[HSE06] O vacancy with added 2 H near the interface of SiO2 on the polar faces of 4H-SiC (model 3), depth 0.8 Å from interface 1 into amorphous SiO2, 4H-SiC Si face (0001) (remark: one site in one model): net spin magnetic moment in charge state 0 = 0.00 Bohr magnetons